DFT results

InIr4Ca2Ge3 (space group P-4m2, no. 115) / HSE06 / bulk modulus B 143 GPa
In4PAs2Sb (space group I-42m) / SevenNet-l3i5 (machine-learned potential) / bulk modulus B 45 GPa
PtMnSe4 (space group P2/m, no. 10) / rev-vdW-DF2 / bulk modulus B 44 GPa
Pd2Ta (space group I4/mmm, no. 139) / PBEsol / bulk modulus B 231 GPa
MgLaAu2Zn2 (space group P-3m1) / MACE-MPA-0 (machine-learned potential) / bulk modulus B 68 GPa
powellite (calcium molybdate) / PET-OMat-S (machine-learned potential) / bulk modulus B 73 GPa; vs expt.: bulk modulus = 80 GPa
IrFe2Zr3 (space group P4/mmm, no. 123) / PBEsol / bulk modulus B 175 GPa
Pd2LaBaP2 (space group P-3m1, no. 164) / MACE-MPA-0 (machine-learned potential) / bulk modulus B 78 GPa
Ga6YLa2 (space group R-3m, no. 166) / SevenNet-0 (machine-learned potential) / bulk modulus B 69 GPa
Ni15Sn4Sb (space group P4/mmm) / PBEsol / bulk modulus B 192 GPa
BeGeAs2 (space group I-42d) / PET-MAD-S 1.6 (machine-learned potential) / bulk modulus B 70 GPa
Zn4CdSe4Te (space group R3m, no. 160) / Stillinger-Weber (force field) / bulk modulus B 68 GPa
Ti3PN (space group Cmcm, no. 63) / PBEsol / bulk modulus B 206 GPa
Mn2La2CGe2 (space group C2/m, no. 12) / r²SCAN / bulk modulus B 90 GPa
Cd5SSeTe3 (space group Cm, no. 8) / PET-OMat-S (machine-learned potential) / bulk modulus B 39 GPa
Zn2Mg2Sr (space group I4/mmm, no. 139) / PET-MAD-S 1.6 (machine-learned potential) / bulk modulus B 37 GPa
Ni2Pt3PdFe3 (space group Cm, no. 8) / SevenNet-0 (machine-learned potential) / bulk modulus B 195 GPa
MoSi7C8 (space group P3m1) / PET-OMAD-S (machine-learned potential) / bulk modulus B 214 GPa
HfSc5N4 (space group C2/m, no. 12) / MACE-MPA-0 (machine-learned potential) / bulk modulus B 131 GPa
TiTa3Nb2Hf2C8 (space group P1, no. 1) / MACE-MPA-0 (machine-learned potential) / bulk modulus B 323 GPa
Mg4Se3S (space group R3m, no. 160) / r²SCAN / bulk modulus B 38 GPa
BiAc2Li4Rb2Sb3 (space group Cm, no. 8) / HSE06 / bulk modulus B 25 GPa
Mo4W2NbTa (space group P2/m, no. 10) / PET-OMat-S (machine-learned potential) / bulk modulus B 246 GPa
W4NbCN4 (space group P3m1, no. 156) / MACE-MPA-0 (machine-learned potential) / bulk modulus B 414 GPa
Cu6NiCo3Pt2 (space group Cm, no. 8) / MACE-MPA-0 (machine-learned potential) / bulk modulus B 171 GPa
W2Mo5C7 (space group P-6m2) / PBEsol / bulk modulus B 384 GPa
GaIn5P6 (space group C2, no. 5) / SevenNet-0 (machine-learned potential) / bulk modulus B 58 GPa
Cs3RbCd4O2Se4 (space group P1) / SevenNet-0 (machine-learned potential) / bulk modulus B 21 GPa
YZrGe (space group I4/mmm) / MACE-MPA-0 (machine-learned potential) / bulk modulus B 72 GPa
Zn2Cu2Au2Pd (space group C2/m, no. 12) / PET-OMAD-S (machine-learned potential) / bulk modulus B 148 GPa
ZnRu4V3 (space group R-3m, no. 166) / PET-OMat-S (machine-learned potential) / bulk modulus B 225 GPa
Sn3PdSr2 (space group Fmmm, no. 69) / HSE06 / bulk modulus B 44 GPa